AlCl3 adsorbed on a full inhibitor layer of (dimethylamino)trimethylsilane (bound by SiMe3(NMe2) + H* → SiC3H9* + C2H7N; 0.7 per nm²) on methylated amorphous SiO2 (a model of SiOCH), with 2.8 Si-CH3 and 1.4 OH per nm² (1.45 nm² cell) was studied in optB88-vdW//r²SCAN+rVV10 (remark: not checked against measurements; one patch of a glass that a learned potential made; the slab may have a lower form), where its molecular adsorption energy (negative if bound) equals -1.21 eV.